Computed values

With rev-vdW-DF2, we obtain for Ge2InGaSe5 (P3m1) a D_calc of 5.762 g/cc, an average nearest-neighbor distance of 2.690 angstrom, a cell length a of 3.908 angstrom, a cell length c of 15.79 angstrom and an average distance from the Se site to its first coordination shell of 2.766 angstrom.

Calculations on InSc₃O₄Se₂ (No. 38) with PBEsol yield a D_calc of 5.247 g/cc, an average nearest-neighbor distance of 2.262 angstrom, a cell length a of 5.133 angstrom, a b lattice parameter of 5.129 angstrom, a cell length c of 11.34 angstrom and a ⟨dNN⟩ (Sc site, 4-fold coordination) of 2.054 angstrom.